DFT results

Cl-for-Al substitution at the Σ5 (310)[001] symmetric tilt grain boundary in RuAl of CsCl type, solute concentration at the boundary of 1 atom/0.84 nm²; r2SCAN meta-GGA (remark: not checked against measurements); segregation energy from a substitutional site in bulk RuAl (negative if bound) (most stable site): -1.83 eV